{"compound": "amorphous In-Ga-Zn oxide (In:Ga:Zn = 2:1:3)", "system": "In atom (bonded to 5 O; to 6 O without the defect; 2.36 Å from the defect) at an O vacancy (charge 0; the missing O was bonded to 2 In and 2 Zn; nearest metals In at 1.3 Å, Zn at 2.1 Å, In at 2.4 Å, Zn at 3.1 Å and Zn at 3.1 Å)", "method": "LAK on r2SCAN geometries", "remark": "such values missed their lab check, which had only other elements; a learned potential made the glass", "indium-115 quadrupolar coupling C_Q [MHz]": 147}
{"compound": "amorphous ternary oxide containing indium and zinc in a mole ratio of 5 to 1", "system": "In atom (bonded to 6 O at 2.06 to 2.61 Å), non-defective cell, melt-quench realization 5", "method": "r2SCAN with semicore states", "remark": "such values missed their lab check, which had only other elements; a learned potential made the glass", "indium-115 quadrupolar coupling C_Q [MHz]": 360}